{"formula": "wurtzite-type AlN(0001) capacitor with Ti-terminated TiN(111) electrodes at zero bias", "case": "16 cation monolayers, rocksalt TiN epitaxially strained to the film, atomically sharp interfaces, monodomain, layers counted along P", "xc": "r2SCAN+rVV10", "remark": "not checked against measurements", "mean cation Bader charge in cation plane 7 [e]": 2.40, "mean cation Bader charge in cation plane 8 [e]": 2.40, "mean cation Bader charge in cation plane 9 [e]": 2.40, "mean cation Bader charge in cation plane 10 [e]": 2.40, "mean cation Bader charge in cation plane 11 [e]": 2.40, "mean cation Bader charge in cation plane 12 [e]": 2.40}
{"formula": "Ga dangling bond (backed by two As and one O) with Mg in place of the Ga near the interface of Al2O3 on Ga-terminated GaAs(001)", "case": "0.7 Å deep in GaAs, from interface 1 at its cation-terminated top (001) face bordering Al2O3", "xc": "r²SCAN", "remark": "one site in one model; one charge is only metastable; the defect moves or rebonds away from this site; the same calculation in HSE06 missed its lab check", "transition level above valence band of GaAs (+2/0) [eV]": -0.20, "transition level above valence band of GaAs (+1/0) [eV]": -0.41}
{"formula": "amorphous InGaZnO4 (cooled at 270 K/ps)", "case": "O atom (neighbours Ga at 1.84 Å (which has 4 O), Ga at 1.92 Å (4 O), In at 2.24 Å (5 O), In at 2.46 Å (6 O); 3.13 Å from the defect) at an O vacancy (charge +2; the missing O was bonded to 1 In, 1 Ga and 1 Zn; nearest metals Zn at 1.7 Å, In at 2.1 Å, Ga at 2.9 Å, Zn at 3.2 Å and Zn at 3.5 Å), 1 eV broadening, energy scale calibrated to ZnO's measured peak", "xc": "r2SCAN with a full core hole", "remark": "not checked against measurements; a learned potential made the glass; includes a lasting rearrangement of the glass", "peak cross-section of the O K-edge absorption (1st of 4 peaks) [Mb]": 1.14, "peak cross-section of the O K-edge absorption (2nd of 4 peaks) [Mb]": 0.81, "peak cross-section of the O K-edge absorption (3rd of 4 peaks) [Mb]": 0.53, "peak cross-section of the O K-edge absorption (4th of 4 peaks) [Mb]": 0.42}
{"formula": "molybdenite (MoS2)", "sg": "P6_3/mmc", "case": "C atom occupying a S lattice site adjacent to a Ti atom occupying a Mo lattice site (C_S–Ti_Mo), 2H polytype, at the measured lattice, charge -1, Cs symmetry, local vibrational mode: the 3rd highest of 3", "xc": "RPBE", "remark": "may lie within the host's longitudinal optical band", "harmonic wavenumber [cm-1]": 489}
{"formula": "amorphous indium gallium zinc oxide with an atomic ratio of In:Ga:Zn = 2:1:2", "case": "O atom (neighbours Ga at 1.82 Å (which has 4 O), Zn at 1.99 Å (4 O), In at 2.06 Å (5 O)), pristine, quenched model 1", "xc": "r²SCAN", "remark": "not checked against measurements; a learned potential made the glass", "initial-state O 1s binding-energy shift (relative to its element's mean in the defect-free film) [eV]": -0.24}
{"formula": "near-interface N vacancy in Si3N4/Si(111)", "case": "2.9 Å into the a-Si3N4 layer from interface 2, bonded to 3 Si, EF at EV(Si), reference: N2 molecules", "xc": "r²SCAN", "remark": "one site in one model; not checked against measurements", "formation energy (charge +1) [eV]": 2.74, "formation energy (charge 0) [eV]": 3.64}
{"formula": "silyl-transfer reaction BBr3 + SiH4 → BBr2SiH3 + HBr in the gas phase", "xc": "transition-state theory with Eckart tunneling on r2SCAN-D4//ωB97X-D3(BJ)", "remark": "not checked against measurements", "log10 of the rate constant in cm³ molecule⁻¹ s⁻¹ (100 °C, high-pressure limit)": -31.2, "log10 of the rate constant in cm³ molecule⁻¹ s⁻¹ (200 °C, high-pressure limit)": -27.3, "log10 of the rate constant in cm³ molecule⁻¹ s⁻¹ (300 °C, high-pressure limit)": -24.7, "log10 of the rate constant in cm³ molecule⁻¹ s⁻¹ (400 °C, high-pressure limit)": -22.8}
{"formula": "bond-breaking step that turns adsorbed Al(CH2CHCH2)Cl into adsorbed Al(CH2CHCH2) plus chlorine adatom on Al/Co-terminated CoAl(110)", "xc": "harmonic transition-state theory on RPBE//rev-vdW-DF2", "log10 of the forward rate constant in s⁻¹ (200 °C)": 7.1, "log10 of the forward rate constant in s⁻¹ (300 °C)": 8.0, "log10 of the forward rate constant in s⁻¹ (400 °C)": 8.6, "log10 of the backward rate constant in s⁻¹ (300 °C, per site at unit coverages)": 11.6}
{"formula": "amorphous indium gallium zinc oxide with an atomic ratio of In:Ga:Zn = 1:1:2", "case": "In atom (bonded to 6 O; 2.44 Å from the defect) at an O vacancy (charge +2; the missing O was bonded to 2 In and 2 Zn; nearest metals Zn at 2.0 Å, In at 2.4 Å, In at 2.4 Å, Zn at 3.0 Å and Ga at 3.4 Å)", "xc": "r²SCAN", "remark": "such values missed their lab check, which had only other elements; a learned potential made the glass; includes a lasting rearrangement of the glass", "quadrupole coupling C_Q of ¹¹⁵In [MHz]": -260, "field-gradient asymmetry η": 0.55}
{"formula": "gaseous Si(tBu)F3", "case": "name: (tert-butyl)trifluorosilane", "xc": "PBE0-D3(BJ)//ωB97X-D3(BJ)", "remark": "this method's mean absolute error is over its lab check's limit; the ion is at best metastable; a dipole-bound anion wouldn't show in this basis", "adiabatic electron affinity [eV]": -0.76}
{"formula": "the gas-phase abstraction Ir(EtCp)(chd) + H → Ir(cyclo[CH2CHCHCHCHCH])(EtCp) + H2", "case": "chd: 1,3-cyclohexadiene", "xc": "transition-state theory with Eckart tunneling on PBE0-D3(BJ)//ωB97X-D3(BJ)", "remark": "not checked against measurements", "log10 of the rate constant in cm³ molecule⁻¹ s⁻¹ (100 °C, high-pressure limit)": -11.5, "log10 of the rate constant in cm³ molecule⁻¹ s⁻¹ (200 °C, high-pressure limit)": -11.4, "log10 of the rate constant in cm³ molecule⁻¹ s⁻¹ (300 °C, high-pressure limit)": -11.2, "log10 of the rate constant in cm³ molecule⁻¹ s⁻¹ (400 °C, high-pressure limit)": -11.1}
{"formula": "clean Si(001)-2×1 with a lateral cell of four dimers", "case": "reaction SiH2Cl2(g) → SiHCl2* + H* (dissociative adsorption) at the two atoms of one dimer (bare Si and bare Si), in-plane supercell area 1.18 nm²", "xc": "rev-vdW-DF2//r2SCAN+rVV10", "remark": "r2SCAN+rVV10 missed its lab check on barriers; a barrierless path may exist", "activation barrier (from the adsorbed state) [eV]": 0.37, "transition-state energy (relative to the separated reactants) [eV]": -0.07, "reverse barrier [eV]": 2.21, "overall barrier (largest rise from any state to a later one) [eV]": 0.37}
{"formula": "the gas-phase dissociation SeBr2 → SeBr + Br", "xc": "B2GP-PLYP-D3(BJ)//ωB97X-D3(BJ)", "remark": "not checked against measurements", "bond dissociation energy at 0 K [eV]": 1.95}
{"formula": "otherwise hydrogen-terminated Ge(110) surface", "case": "band of the Ge-H stretch of GeH bonded to three Ge (3 modes per cell) at the reacting site after the step Si2H6(g) → Si2H5* + H* (at two bonded surface atoms (bare Ge and bare Ge)), 1.4 nm² per periodic cell", "xc": "r2SCAN+rVV10", "remark": "the product may have lower forms", "harmonic wavenumber of the band's lowest mode [cm-1]": 2040, "harmonic wavenumber of the band's highest mode [cm-1]": 2067}
{"formula": "Al3Sc", "sg": "Pm-3m", "case": "interstitial C diffusion, CH4 and H2 partial pressures of 1 bar each, dilute-solution approximation, compound formation neglected", "xc": "PBEsol + harmonic transition-state theory on rescaled r2SCAN geometries and vibrations", "remark": "not checked against measurements", "log10 of the permeability in atoms/(m s) (100 °C)": -23.8, "log10 of the permeability in atoms/(m s) (400 °C)": -0.6, "log10 of the permeability in atoms/(m s) (800 °C)": 10.4}
{"formula": "bare monoclinic HfO2(001)", "case": "surface Hf atom (bonded to 4 O, and to 2 F of the adsorbate; 0.8 Å below the adsorbate-free surface's top heavy atom) beside reacted WF6 (split into F5OW (with O from the slab, on Hf) and F (on Hf)), coverage 0.95 per nm²", "xc": "r2SCAN on r2SCAN+rVV10 geometries", "remark": "the surface is metastable, as it has a lower form; other products may be lower", "Bader charge of Hf (ground state) [e]": 2.60, "Bader charge of Hf (with the core hole, counting its charge) [e]": 2.77}
{"formula": "CCN(a) → CN(a) + C(a) on a tetragonal MoSi2(112) slab terminated by Si", "xc": "harmonic transition-state theory on RPBE//rev-vdW-DF2", "remark": "the surface itself rearranges", "log10 of the backward rate constant in s⁻¹ (300 °C, per site at unit coverages)": 3.3}
{"formula": "the aqueous equilibrium [Ga(H2O)6]³⁺ + NH2OH ⇌ [Ga(NH2OH)(H2O)5]³⁺ + H2O", "case": "ligand, in any protonation state: hydroxylamine", "xc": "PBE0-D3(BJ)/SMD//B3LYP-D4 with no outer waters", "remark": "the same calculation in ωB97M-V/SMD missed its lab check; the method's mean absolute error on like measurements is 8.8 log units", "log10 of the binding constant at 25 °C": 6.3}
{"formula": "α-cristobalite SiO2(101) with 4.9 single silanols per nm²", "case": "C atom (in C6H19BHfN3O2; bonded to 3 H and N; one of 6 alike) of the adsorbed product of the step B-O-H* + Hf(NMe2)4 → B-O-Hf(NMe2)3* + HNMe2 (earlier: BCl3 binds at O-H and loses Cl as HCl, then H2O replaces the grafted group's Cl with OH, releasing HCl (twice)), coverage 0.61 per nm²", "xc": "PBEsol ΔSCF on r2SCAN+rVV10 geometries", "remark": "its lab check passed, but had no case like this; the product may have lower forms", "core-level C 1s binding energy (from the vacuum level of the adsorbate-free surface, calibrated to one measured line) [eV]": 290.74}
{"formula": "cleavage of hydrogen from surface-bound Ru(C2H5)F4, with Ru(C2H4)F4 and H both staying adsorbed, on RuAl(100) terminated by aluminum", "xc": "harmonic transition-state theory on rev-vdW-DF2", "remark": "this method missed its lab check on barriers", "log10 of the forward rate constant in s⁻¹ (200 °C)": -9.2, "log10 of the forward rate constant in s⁻¹ (300 °C)": -5.5, "log10 of the forward rate constant in s⁻¹ (400 °C)": -2.9, "log10 of the backward rate constant in s⁻¹ (300 °C, per site at unit coverages)": -6.1}
{"formula": "amorphous Al2O3 with 7.2 OH per nm², carrying the product of Mo(cht)(CO)3 → Mo(cht)(CO)2* + CO", "case": "reaction Mo(cht)(CO)2* + H2 → Mo(cht)(CO)(H2)* + CO, in-plane cell area 1.11 nm²", "xc": "rev-vdW-DF2//r2SCAN+rVV10", "remark": "not checked against measurements; one patch of a glass that a learned potential made; the slab has a lower form", "reaction energy (from the separated reactants to the adsorbed products) [eV]": 1.13, "reaction energy (from the separated reactants to the separated products) [eV]": 1.34, "desorption energy of the gaseous product [eV]": 0.22}
{"formula": "AlMe2Cl adsorbed on bare Au(111)", "case": "coverage 0.86 per nm², intact", "xc": "r2SCAN+rVV10", "remark": "this method missed its lab check; the real surface's reconstruction is left out; counts from the monomer, though the vapour can be largely dimers", "adsorption energy (negative if bound) [eV]": -1.09}
{"formula": "ZrO2:Be (Pca2₁, 3.12% cation-site substitution, 1.56% of O sites vacant for charge balance)", "case": "(111)-oriented film at +2% biaxial strain, single Zr31BeO63 special quasirandom structure", "xc": "r2SCAN+rVV10", "density [g/cm³]": 5.759, "effective polar phonon frequency [cm-1]": 277}
{"formula": "the reactant complex of the gas-phase ligand exchange CuI + Si2H6 → CuH + SiH3SiH2I", "case": "singlet", "xc": "ωB97X-D3(BJ)", "Si-I distance (bond that the reaction forms) [Å]": 4.66, "Si-I Mayer bond order (bond that the reaction forms)": 0.02}